Simulation summary

cubic Mg4Cu4Sn3Sb in P-43m, #215
functional: DFT-PBEsol
remark: doubtful
mixing energy relative to MgCuSn and MgCuSb in the F-43m structure: -10.16 meV per atom